Calculated properties

α-AlF3(01-12) with one extra AlF3 formula unit, reaction Al* + 3 F* + SiCl4(g) → AlF2Cl(g) + SiFCl3(g) at the added Al atom (originally bonded to 5 F), 1.92 nm² slab cell / r2SCAN+rVV10 (remark: this method missed its lab check on which materials etch) / overall reaction energy per atom removed 3.18 eV